Br3Cl3HfZr (No. 157), at 1 GPa by PBE+D3(BJ) → volume per atom 26.9 Å³ per atom
nickel magnesium aluminum carbide Ni6MgAlC2 (No. 123) by MACE-MPA-0 (machine-learned potential) → enthalpy of formation -0.20 eV per atom
tellurium tetrafluoride (No. 19), shear strain of +4.5% between the [001] and [010] directions by PBE+D3(BJ) → average electron effective mass 1.29 m0
BrClLiNa (No. 160) by GGA-PBE → average electron effective mass 0.39 m0
lanthanum yttrium lutetium oxide La2YLuO6 (No. 156), -2.25% (0001) biaxial strain by GGA-PBE (remark: doubtful) → reciprocal of the direction-averaged inverse hole effective mass 1.281 m0
GeN8PbSi4 (No. 160) by TPSS → reciprocal of the direction-averaged inverse hole effective mass 0.957 m0
Ba2GaSbS6 (Fm-3m) by PET-OMat-S (machine-learned potential) → Hill-averaged shear modulus G_H 24.61 GPa, polycrystalline Young's modulus (Hill) 64.44 GPa, elastic modulus C11 90.29 GPa, elastic modulus C12 39.29 GPa, elastic modulus C44 24.03 GPa
GeO8Si2W (No. 47) by r2SCAN meta-GGA → volume per atom 9.2 Å³ per atom